Computed values

When a free-standing 2D crystal of TaWTe4 (-1.5% in-plane biaxial strain) is calculated with GGA-PBE, the mean nearest-neighbour (NN) spacing is 2.753 Å, the out-of-plane distance between the outermost atoms is 3.870 Å, the shortest bond length from Ta to its first coordination sphere is 2.789 Å and the longest Ta–X distance (X = first-shell neighbor) is 2.817 Å.